Calculated properties

With rev-vdW-DF2, we obtain for the elementary step Ir(CH<sub>2</sub>CHCH<sub>2</sub>)<sub>3</sub>* + O* → Ir(CH<sub>2</sub>CHCH<sub>2</sub>)<sub>2</sub>(CH<sub>2</sub>CHCH)* + OH* on Ir(100) (remark: a lower path, on which other bonds change too, may exist) a d<sub>TS</sub>(C-H), breaking bond of 1.33 Å, a d<sub>TS</sub>(H-O), forming bond of 1.33 Å, a magnitude of the imaginary vibrational wavenumber at the saddle point, slab kept rigid of 1157 cm⁻¹, a net adsorbate charge at the transition state from Bader analysis of -0.42 e and a zero-point energy correction to the forward activation energy of -0.12 eV.
With rev-vdW-DF2, we obtain for CH<sub>3</sub>OH* → CH<sub>2</sub>OH* + H* on Ru(10-15) already carrying 5.9 × 10¹⁴ C<sub>2</sub>H<sub>5</sub>/cm² (surface cell area 1.35 nm²) (remark: the layer has a lower arrangement that the search missed; the barrier may be too high, as the path starts above the reactants' lowest state; the layer rearranges into a higher form than its reference, and a lower one may exist; the search may have missed a lower arrangement of the layer) a d<sub>TS</sub>(C-H), breaking bond of 1.44 Å, a magnitude of the imaginary vibrational wavenumber at the saddle point, slab kept rigid of 837 cm⁻¹, a net adsorbate charge at the transition state from Bader analysis of -0.17 e and a zero-point energy correction to the forward activation energy of -0.18 eV.